When the reaction Ru(tmm)(CO)3 → Ru(tmm)(CO)2* + CO (Ru(tmm)(CO)3 = tricarbonyl(trimethylenemethane)ruthenium) at a full inhibitor layer of phenylphosphonic acid (bound by PhPO3H2 + OH* → PC6H6O3* + H2O; 3.4 per nm²) on OH-terminated amorphous SiO2 (4.1 OH nm⁻²) (1.45 nm² cell, gas at 10 Pa) is calculated with transition-state theory on optB88-vdW//r2SCAN+rVV10 (remark: not checked against measurements; from a constrained structure, not a true saddle; one patch of a glass that a learned potential made; the final products' energy is unknown; the slab has a lower form; with estimated vibrations), the log10 of the net rate per site in s⁻¹ at 150 °C, for this reaction in the absence of competing ones is -69.2, the log10 of the net rate per site in s⁻¹ at 250 °C, for this reaction in the absence of competing ones is -56.3 and the log10 of the net rate per site in s⁻¹ at 350 °C, for this reaction in the absence of competing ones is -47.5.
When the reaction O-H* + Hf(NMe2)4 → O-Hf(NMe2)3* + HNMe2 (Hf(NMe2)4 = tetrakis(dimethylamido)hafnium) at a full inhibitor layer of benzoic acid (bound by PhCOOH + OH* → C7H5O2* + H2O; 5.0 per nm²), less one molecule per cell, on OH-terminated amorphous HfO2 (6.7 OH nm⁻²) (1.19 nm² cell, gas at 10 Pa) is calculated with transition-state theory on rev-vdW-DF2//r2SCAN+rVV10 (remark: not checked against measurements; a higher saddle may lie on the way; a surface atom is drawn up, over an unknown barrier; an unconfirmed saddle; includes a rearrangement of the surface; one patch of a glass that a learned potential made; other bonds change too; the inhibitors move aside, over an unknown barrier; with estimated vibrations), the log10 of the net rate per site in s⁻¹ at 150 °C, for this reaction in the absence of competing ones is -32.8, the log10 of the net rate per site in s⁻¹ at 250 °C, for this reaction in the absence of competing ones is -27.6 and the log10 of the net rate per site in s⁻¹ at 350 °C, for this reaction in the absence of competing ones is -24.0.
We ran transition-state theory on ωB97M-V//r2SCAN+rVV10 on the reaction C8H18O3P* + H* → C8H18 + HO3P* at a full inhibitor layer of octylphosphonic acid (bound by OctPO3H2 + NH2* → PC8H18O3* + NH3; 4.3 per nm²) on amorphous Si3N4 surface with 4.3 NH2 nm⁻² and 4.3 NH nm⁻² (1.16 nm² cell) (remark: r2SCAN+rVV10 missed its lab check on layers' densities and losses; its edge-sharing tetrahedra may be unusually reactive; one patch of a glass that a learned potential made; other bonds change too; the slab has a lower form) and found that its log10 of the net rate per site in s⁻¹ at 150 °C, for this reaction in the absence of competing ones is -20.7, its log10 of the net rate per site in s⁻¹ at 250 °C, for this reaction in the absence of competing ones is -14.1, its log10 of the net rate per site in s⁻¹ at 350 °C, for this reaction in the absence of competing ones is -9.7 and its log10 of the net rate per site in s⁻¹ at 450 °C, for this reaction in the absence of competing ones is -6.4.
When the reaction MoO2Cl2 → MoOCl2* + O* at a full inhibitor layer of butanethiol (bound by BuSH → C4H9S* + ½ H2; 6.1 per nm²), less one molecule per cell, on bare W(110) (1.48 nm² cell, gas at 10 Pa) is calculated with transition-state theory on rev-vdW-DF2//r2SCAN+rVV10 (remark: not checked against measurements; from a constrained structure, not a true saddle; the adsorbed precursor is ionized, so this holds only at about one per cell; the rate leaves out the wait in a deeper state, so may be far too fast; the reference layer relaxed to a lower form; the top may be a constrained point on the way into the layer; with estimated vibrations), the log10 of the net rate per site in s⁻¹ at 250 °C, for this reaction in the absence of competing ones is 3.1, the log10 of the net rate per site in s⁻¹ at 400 °C, for this reaction in the absence of competing ones is 2.3 and the log10 of the net rate per site in s⁻¹ at 550 °C, for this reaction in the absence of competing ones is 1.8.
When the reaction Ru(chd)(CO)3 → Ru(chd)(CO)2* + CO* (Ru(chd)(CO)3 = tricarbonyl(1,3-cyclohexadiene)ruthenium) at a full inhibitor layer of aniline (bound by aniline → C6H6N* + ½ H2; 5.4 per nm²), less one molecule per cell, on bare Cu(111) (1.48 nm² cell, gas at 10 Pa) is calculated with transition-state theory on optB88-vdW//r2SCAN+rVV10 (remark: not checked against measurements; from a constrained structure, not a true saddle; the final products' energy is unknown; with estimated vibrations), the log10 of the net rate per site in s⁻¹ at 150 °C, for this reaction in the absence of competing ones is -28.5, the log10 of the net rate per site in s⁻¹ at 250 °C, for this reaction in the absence of competing ones is -23.4 and the log10 of the net rate per site in s⁻¹ at 350 °C, for this reaction in the absence of competing ones is -19.9.
We ran transition-state theory on HSE06-D3(BJ)//r2SCAN+rVV10 on the reaction RuCp2 → Ru(C5H5)* + C5H5* (RuCp2 = bis(cyclopentadienyl)ruthenium) on amorphous MoO3 with 4.1 OH per nm² (a model of molybdenum's native oxide) (1.46 nm² cell, gas at 10 Pa) (remark: r2SCAN+rVV10 missed its lab check on sticking probabilities; a higher saddle may lie on the way; a lower path may exist; a structure isn't fully relaxed; an electron probably moves on adsorption; its electronic state is in doubt; one patch of a glass that a learned potential made; the adsorbed molecule is an ion; the path was followed in a higher electronic state; the product can fall back, so it assumes a further step that takes 1 s; the saddle covers only part of the step; with estimated vibrations) and found that its log10 of the net rate per site in s⁻¹ at 150 °C, for this reaction in the absence of competing ones is -41.7, its log10 of the net rate per site in s⁻¹ at 250 °C, for this reaction in the absence of competing ones is -34.2, its log10 of the net rate per site in s⁻¹ at 350 °C, for this reaction in the absence of competing ones is -30.4 and its log10 of the net rate per site in s⁻¹ at 450 °C, for this reaction in the absence of competing ones is -28.0.
When the reaction Ru(EtCp)2 → C14H17Ru* + H* (by C-H scission, with the H going to the surface's O; Ru(EtCp)2 = bis(ethylcyclopentadienyl)ruthenium) at a full inhibitor layer of (dimethylamino)trimethylsilane (bound by SiMe3(NMe2) → SiC3H9* + C2H6N*; 1.1 per nm²) on ruthenium (0001) surface with an ordered (2×2) oxygen adlayer in hcp hollows at 1/4 monolayer coverage (1.76 nm² cell, gas at 10 Pa) is calculated with transition-state theory on optB88-vdW//r2SCAN+rVV10 (remark: not checked against measurements; from a constrained structure, not a true saddle; the inhibitors move aside, over an unknown barrier; the product can fall back, so it assumes a further step that takes 1 s; with estimated vibrations), the log10 of the net rate per site in s⁻¹ at 150 °C, for this reaction in the absence of competing ones is -22.6, the log10 of the net rate per site in s⁻¹ at 250 °C, for this reaction in the absence of competing ones is -21.0 and the log10 of the net rate per site in s⁻¹ at 350 °C, for this reaction in the absence of competing ones is -19.8.
When the reaction [C2H6N]* + Ru(cymene)(chd) → [C2H6N]Ru(cymene)* + chd (Ru(cymene)(chd) = (1,3-cyclohexadiene)(p-cymene)ruthenium) at a full inhibitor layer of bis(dimethylamino)dimethylsilane (bound by SiMe2(NMe2)2 → SiC4H12N* + C2H6N*; 1.1 per nm²), less one molecule per cell, on clean (100) surface of TiN (1.78 nm² cell, gas at 10 Pa) is calculated with transition-state theory on optB88-vdW//r2SCAN+rVV10 (remark: not checked against measurements; from a constrained structure, not a true saddle; its electronic state is in doubt; the final products' energy is unknown; with estimated vibrations), the log10 of the net rate per site in s⁻¹ at 150 °C, for this reaction in the absence of competing ones is -33.6, the log10 of the net rate per site in s⁻¹ at 250 °C, for this reaction in the absence of competing ones is -26.4 and the log10 of the net rate per site in s⁻¹ at 350 °C, for this reaction in the absence of competing ones is -22.5.
We ran transition-state theory on rev-vdW-DF2//r2SCAN+rVV10 on the reaction Ge-H* + Hf(NMe2)4 → Ge-Hf(NMe2)3* + HNMe2 (Hf(NMe2)4 = tetrakis(dimethylamido)hafnium) on Si0.5Ge0.5(100) with Si–Ge dimers each carrying OH on the Si and H on the Ge, the OH alternating sides along the row (1.22 nm² cell, gas at 10 Pa) (remark: this method missed its lab check on sticking probabilities; one random arrangement of the alloy; with estimated vibrations) and found that its log10 of the net rate per site in s⁻¹ at 150 °C, for this reaction in the absence of competing ones is -2.5, its log10 of the net rate per site in s⁻¹ at 250 °C, for this reaction in the absence of competing ones is -3.3, its log10 of the net rate per site in s⁻¹ at 350 °C, for this reaction in the absence of competing ones is -3.8 and its log10 of the net rate per site in s⁻¹ at 450 °C, for this reaction in the absence of competing ones is -4.1.
When the reaction MoF6 → MoF4* + F* + F* at a full inhibitor layer of butylphosphonic acid (bound by BuPO3H2 → PC4H10O3* + ½ H2; 5.9 per nm²), less one molecule per cell, on bare Mo(110) surface (1.54 nm² cell, gas at 10 Pa) is calculated with transition-state theory on rev-vdW-DF2//r2SCAN+rVV10 (remark: not checked against measurements; each molecule is taken to wait as the bound ion; from a constrained structure, not a true saddle; its electronic state is in doubt; other bonds change too; the adsorbed precursor is ionized, so this holds only at about one per cell; the final products' energy is unknown; the reference layer relaxed to a lower form; the top may be a constrained point on the way into the layer; with estimated vibrations), the log10 of the net rate per site in s⁻¹ at 250 °C, for this reaction in the absence of competing ones is -18.9, the log10 of the net rate per site in s⁻¹ at 400 °C, for this reaction in the absence of competing ones is -11.9 and the log10 of the net rate per site in s⁻¹ at 550 °C, for this reaction in the absence of competing ones is -8.8.
When the reaction [C5H4N]* + HfCl4 → Cl* + [C5H4N]HfCl3* at a full inhibitor layer of pyridine (bound by pyridine → C5H4N* + H*; 3.8 per nm²), less one molecule per cell, on clean C54-TiSi2(001) (1.57 nm² cell, gas at 10 Pa) is calculated with transition-state theory on r2SCAN+rVV10 (remark: not checked against measurements; a lower path may exist; from a constrained structure, not a true saddle; the product can fall back, so it assumes a further step that takes 1 s; the slab has a lower form; the top may be a constrained point on the way into the layer; with estimated vibrations), the log10 of the net rate per site in s⁻¹ at 150 °C, for this reaction in the absence of competing ones is -22.9, the log10 of the net rate per site in s⁻¹ at 250 °C, for this reaction in the absence of competing ones is -18.5 and the log10 of the net rate per site in s⁻¹ at 350 °C, for this reaction in the absence of competing ones is -15.6.
We ran transition-state theory on r2SCAN+rVV10 on the reaction Mo(CO)2(NO)* + H2 → MoH(CO)2(NO)* + H* (with that H on an atom that held the fragment) on Cu2O(100) with 5.6 bridging OH per nm² (a model of copper's native oxide), carrying the product of O-H* + Mo(MeCp)(CO)2(NO) → O-Mo(CO)2(NO)* + MeCpH (1.43 nm² cell, gas at 10 Pa) (remark: not checked against measurements; the product can fall back, so it assumes a further step that takes 1 s) and found that its log10 of the net rate per site in s⁻¹ at 150 °C, for this reaction in the absence of competing ones is -9.0, its log10 of the net rate per site in s⁻¹ at 250 °C, for this reaction in the absence of competing ones is -7.8, its log10 of the net rate per site in s⁻¹ at 350 °C, for this reaction in the absence of competing ones is -8.2 and its log10 of the net rate per site in s⁻¹ at 450 °C, for this reaction in the absence of competing ones is -8.5.
When the reaction Mo(PhEt)(PhEt·H)* + H2 → MoH(PhEt)* + PhEt·H2 on a-Ta2O5 (4.7 OH/nm²) bearing O-Mo(PhEt)(PhEt·H)* formed by O-H* + Mo(PhEt)2 → O-Mo(PhEt)(PhEt·H)* (1.27 nm² cell, gas at 10 Pa) is calculated with transition-state theory on r2SCAN+rVV10 (remark: not checked against measurements; a lower path may exist; a structure isn't fully relaxed; includes a rearrangement of the surface; one patch of a glass that a learned potential made; the precursor's own reaction is doubtful; the reference surface isn't in its lowest form; the saddle may be that of another motion; the slab has a lower form; the surface rearranged as it relaxed), the log10 of the net rate per site in s⁻¹ at 150 °C, for this reaction in the absence of competing ones is -5.5, the log10 of the net rate per site in s⁻¹ at 250 °C, for this reaction in the absence of competing ones is -3.5, the log10 of the net rate per site in s⁻¹ at 350 °C, for this reaction in the absence of competing ones is -2.0 and the log10 of the net rate per site in s⁻¹ at 450 °C, for this reaction in the absence of competing ones is -1.0.
When the reaction O-H* + Hf(MeCp)2Me(OMe) → O-Hf(MeCp)2(OMe)* + CH4 (Hf(MeCp)2Me(OMe) = methoxo(methyl)bis(methylcyclopentadienyl)hafnium) on OH-terminated amorphous InGaZnO4 (6.9 OH nm⁻²) (1.16 nm² cell, gas at 10 Pa) is calculated with transition-state theory on ωB97M-V//r2SCAN+rVV10 (remark: r2SCAN+rVV10 missed its lab check on sticking probabilities; one patch of a glass that a learned potential made; the slab has a lower form), the log10 of the net rate per site in s⁻¹ at 150 °C, for this reaction in the absence of competing ones is 4.1, the log10 of the net rate per site in s⁻¹ at 250 °C, for this reaction in the absence of competing ones is 3.6, the log10 of the net rate per site in s⁻¹ at 350 °C, for this reaction in the absence of competing ones is 2.3 and the log10 of the net rate per site in s⁻¹ at 450 °C, for this reaction in the absence of competing ones is 1.2.